formula	space group	system	method	remark	result
gaseous ScCl2(OMe)⁺	-	doublet, cation of: dichloro(methoxo)scandium	ωB97X-D3(BJ)	-	centre-to-ligand Sc–Cl distance 2.212 Å; distance between Sc and O 2.089 Å; angle Cl-Sc-Cl 121 degrees; narrowest Cl–Sc–O angle 105 degrees; widest Cl–Sc–O angle 107 degrees
clean Cu(111)	-	1-hexene adsorbed, 0.88 nm² cell	optB88-vdW//r2SCAN+rVV10	not checked against measurements	molecular adsorption energy (negative if bound) -0.75 eV
the aqueous cleavage of the Si-Si bond of Si(OSiH3)2(SiH3)-SiH3 (a cluster model of silicon under its native oxide) by OH⁻	-	3 further explicit waters, etchant at 1 mol/L, associative path	ωB97M-V/C-PCM//B3LYP-D4	this method missed its lab check; in ωB97M-V/SMD it lies below a neighboring minimum, so is no barrier from that side	ΔG_TS1 referenced to the separate reactants (Si–O bond making and H transfer, T = 25 °C) 33.9 kJ/mol
ordered Hf0.5Zr0.5O2	Pc	N at an interstitial site (N_{i}), polar orthorhombic phase, Hf and Zr in alternate (001) planes, charge -2, spin 1/2, about C1 symmetry, nucleus: Hf with 7 O at 2.06 to 2.35 Å and 1 N at 2.46 Å, 2.46 Å from the atom with the most spin	hybrid DFT (HSE06)	this charge is never the stable one	net unpaired spin inside the atomic Voronoi polyhedron 0.034 electrons; s-orbital spin population in the atom's PAW sphere 0.001 electrons; Np↑ − Np↓ in the atom's PAW sphere 0.003 electrons; d-orbital spin population in the atom's PAW sphere 0.024 electrons
reaction Rh(EtCp)(chd)(g) + 9/4 (CH3)3CNH2(g) → Rh(s) + 79/8 C2H4(g) + 9/4 HCN(g)	-	chd: 1,3-cyclohexadiene	rev-vdW-DF2	this method missed its lab check, putting depositions too far uphill	ZPE-uncorrected reaction energy (electronic energies only) 10.91 eV; Gibbs free energy of reaction at 200 °C and 1 bar partial pressure of each gas 2.86 eV; Gibbs free energy of reaction at 300 °C and 1 bar partial pressure of each gas 1.38 eV; Gibbs free energy of reaction at 400 °C and 1 bar partial pressure of each gas -0.08 eV
β-Si3N4	P63/m	Y on Si's site, net spin 1 μB at charge 0 and 0 μB at charge -1	DD-r2SCAN	from an extrapolated curve; such barriers missed their lab check, and real ones can be far lower	classical hole capture barrier at charge -1 from the configuration coordinate diagram 0.07 eV
CH2C(O)CC(C)O* → CHC(O)CC(C)O* + H* on Mo(321)	-	-	optB88-vdW//rev-vdW-DF2	not checked against measurements	ΔE of reaction with adsorbates at infinite separation -0.60 eV
reactant complex of the gas-phase reaction HfCp2Cl2 + HOSiH2OSiH2OH → Hf(OSiH2OSiH2OH)CpCl2 + CpH	-	singlet; path: direct proton transfer from the second OH; second reactant: a molecular model of a pair of neighbouring silanols; surface modeled: silica	r2SCAN-D4//ωB97X-D3(BJ)	not checked against measurements	enthalpy change from the free reactants at 298 K -45.6 kJ/mol
gaseous C6H9 (SMILES [CH]1C=CCCC1)	-	-	ωB97M-V//ωB97X-D3(BJ)	not checked against measurements	adiabatic electron affinity 0.20 eV
SiO2 on Si(001), model 2	-	Si dangling bond (backed by three Si, a centre of the Pb family) near the interface, 1.2 Å into the Si from interface 2, total charge 0, reaction: Si-H + H2O → Si-OH + H2	DFT (r2SCAN)	one path at one site in one model; not checked against measurements	relative energy of the initial configuration (zero: neutral passivated defect alone + gaseous H2O) 0.34 eV; final-state energy minus the summed energies of the separate neutral passivated site and gas-phase H2O molecule 0.02 eV
gas-phase reaction Ru(cymene) + Si(OH)4 → RuH(OSi(OH)3)(cymene)	-	second reactant: a molecular model of a silanol, in a model with no Si-H; surface modeled: silica; cymene: p-cymene	PW6B95-D3(BJ)//ωB97X-D3(BJ) (ωB97X-V for some structures)	not checked against measurements; another of the model's groups binds in the highest saddle, which may lie too low	ΔH‡(298 K) relative to separated reactants on the triplet surface 16.2 kJ/mol
InGaZnO4 in the amorphous phase	-	O atom (bonded to 4 Zn; to 1 Ga and 2 Zn without the defect; 3.58 Å from the defect) at an O vacancy (charge 0; the missing O was bonded to 2 Ga and 1 Zn; nearest metals Ga at 2.3 Å, Zn at 2.7 Å, Ga at 3.1 Å, Ga at 3.2 Å and Zn at 3.5 Å)	DFT (r2SCAN)	such values missed their lab check; a learned potential made the glass; includes a lasting rearrangement of the glass	nuclear quadrupole coupling constant C_Q of ¹⁷O 3.99 MHz; quadrupolar asymmetry parameter ηQ 0.63
gaseous MnI(CO)	-	name: carbonyliodomanganese	r2SCAN-D4//ωB97X-D3(BJ)	not checked against measurements	vertical ionization energy 7.58 eV; adiabatic ionization potential 7.34 eV; adiabatic electron affinity 1.62 eV
gaseous SnMe(SiH3)	-	name: methyl(silyl)tin	binary-encounter-Bethe (BEB) theory on Hartree-Fock orbitals with an ωB97M-V threshold	not checked against measurements	total EI cross section (50 eV) 12.4 Å²; total EI cross section (70 eV) 12.2 Å²; total EI cross section (100 eV) 11.2 Å²; total EI cross section (200 eV) 8.16 Å²; total EI cross section (500 eV) 4.49 Å²; total EI cross section (1000 eV) 2.65 Å²
N dangling bond (backed by two Si) with added H near the interface of SiO2 on Si3N4 (model 2)	-	0.9 Å into the amorphous Si3N4 from interface 2	hybrid DFT (HSE06)	one site in one model; a lower structure may be missing; not checked against measurements	hydrogen binding energy (positive when bound, relative to the free atom) for a charge-conserving reaction at q = 0 4.89 eV; dissociation energy for release of a free H atom, EF = E_VBM of a-Si3N4 4.89 eV; binding energy of H relative to a free H atom (positive if bound), Fermi level at midgap of amorphous Si3N4 3.66 eV; binding energy Eb referenced to an isolated H atom, positive for a bound state, for the Fermi level at the conduction band minimum of amorphous Si3N4 1.44 eV
AlN	-	complex of a N vacancy and C replacing N (VN–CN), charge -1, spin 1/2, about Cs symmetry, nucleus: Al with 2 N at 1.90 Å and 1 C at 1.92 Å, 3.15 Å from the atom with the most spin	PBEsol on HSE06 geometries	-	²⁷Al CQ 12.2 MHz; net unpaired spin inside the atomic Voronoi polyhedron 0.130 electrons